Simulation summary

| crystal | space group | case | functional | remark | result | experiment |
|---|---|---|---|---|---|---|
| Sr8ZnIn14GeSe16S16 | Pm | - | HSEsol | - | theoretical band gap with SOC 2.49 eV; mass per unit volume 4.70 g/cm³; energy relative to competing phases 26 meV per atom | - |
| Sr3SbBr3 | I4132 | - | r²SCAN | - | V/N 38.6 Å^3/atom | - |
| (101)-oriented V3Ni6Al surface | P21/m | - | r²SCAN | - | surface formation energy 2.61 J m-2 | - |
| Be2NiMnAl2O8 | P21/m | - | r²SCAN+U | - | site magnetic moment (max.) 2.65 Bohr magnetons; J_s 0.00 T; magnetic energy difference ΔE = E_other − E_FM (lowest-energy other order) -16 meV per magnetic atom | - |
| Ta2Ir2GaSb | I-42d | - | r²SCAN+rVV10 | - | V/N 18.7 Å^3/atom | - |
| Dy3SbO6 | I213 | - | r²SCAN | 4f levels left out | theoretical band gap E_g 2.74 eV | - |
| α-SnS | - | - | r²SCAN+rVV10 | - | theoretical band gap E_g 0.92 eV | band gap = 1.09 eV (orthorhombic, 300 K, direct) |
| Mg2Zn14Ge16AsN31 | P1 | NM calculation | r²SCAN | - | mass per unit volume 5.86 g/cm³; cohesive energy (E_coh) 4.03 eV/atom | - |
| Ti30WMo6N39 | P-31m | - | PBEsol | - | net magnetic moment μ 0.00 Bohr magnetons per atom | - |
| KReO3 | Cmmm | - | r²SCAN | - | net magnetic moment μ 0.00 Bohr magnetons per atom | - |
| Co3Ir2Ga4Al | C2/m | (20-1) surface | r²SCAN | - | surface formation energy 1.82 J m-2 | - |
| (100)-oriented Cd3SiO5 surface | P4/nmm | - | r²SCAN | - | surface formation energy 1.05 J m-2 | - |
| Gd6O(CO3)6(OH)4 | P3 | - | PBEsol, at the ground state's structure | - | estimated depth of the Ce³⁺ 5d level below the conduction band edge 0.84 eV | - |
| LiAgCdSiS4 | I-4 | - | r²SCAN+rVV10 | - | V/N 21.0 Å^3/atom | - |
| CsBe2Al2SbTe4 | C222 | - | HSE06+D3 | - | mass per unit volume 4.40 g/cm³; energy relative to competing phases 195 meV per atom | - |
| Ru3Zn | P21/m | - | r²SCAN | - | E_f 0.07 eV/atom | - |
| SiBrCl | Cmcm | - | HSE06 | - | theoretical band gap E_g 2.59 eV | - |
| (021)-oriented Co16B15 surface | Cm | slab: large | RPBE | - | E_ads(N) from RPBE -0.41 eV; E_ads(O) from RPBE -0.40 eV; RPBE adsorption energy difference E_ads(N) − E_ads(O) -0.01 eV | - |
| (010)-oriented Mo9O23F8 surface | P1 | - | r²SCAN+U+rVV10 | - | surface formation energy 0.34 J m-2 | - |
| BaSr4Si2Se4 | P21/m | - | r²SCAN | - | net magnetic moment μ 0.00 Bohr magnetons per atom | - |
| (10-12)-oriented Pd3Ga2Sn4 surface | P-3m1 | - | r²SCAN | - | workfunction 4.40 eV | - |
| Nb2CSe2 | P-3m1 | - | r²SCAN+rVV10 | - | V/N 17.4 Å^3/atom | - |
| Sc3AlO6 | R-3 | - | HSE06 | - | theoretical band gap E_g 6.29 eV | - |
| NaCu15Zn8Sn8S32 | P-4 | temperature: 300 | r²SCAN | - | largest eigenvalue of κ_lat (r2SCAN, phonon BTE, T = 300 K) 5.98 W/m-K; direction-averaged phonon thermal conductivity of the isotopically pure crystal at room temperature from the Boltzmann transport equation with r2SCAN 5.92 W/m-K; Γ_4ph/Γ_total of heat-carrying phonons at room temperature (r2SCAN, BTE) 15.9 %; phonon mean free path at 50% cumulative lattice thermal conductivity at room temperature (BTE, r2SCAN) 183.6 nm; phononic thermal conductivity κ_ph parallel to the crystallographic a axis at room temperature from the BTE at the r2SCAN level 5.98 W/m-K; κ_ph(300 K) parallel to b from the Peierls–Boltzmann equation at the r²SCAN level 5.98 W/m-K | - |